Ni3AuSn2Sb (space group Cm), +3% equibiaxial strain in (001) | TM | D(E) averaged from about 0.2 eV below to about 0.2 eV above E_F 0.478 states/eV per atom
MgMoN2 (space group P63/mmc), +3% shear strain between [11-20] and [0001] | DD-RSH-CAM | calculated energy band gap 1.25 eV
Co4NiPt4Cu (space group Cm) | r2SCAN | net spin moment 1.00 Bohr magnetons per atom
VRe3Te8 (space group R-3m), keeping the VMn3Te8 lattice | rev-vdW-DF2 | ⟨d_NN⟩ 2.715 Å | mean bond length between the Re site and its 6 nearest neighbours 2.720 Å